Calculated properties

Ti4C3N (Pm-3m), wavelength: 633, thickness: 10 by r2SCAN → least plasma energy over polarisations 4.82 eV, ratio of the second-greatest to the greatest of the three principal plasma energies 1, reflectance at 633 nm 39 %, plasmonic quality −ε1/ε2 at 633 nm 0.00, lightness L* 69, redness a* 2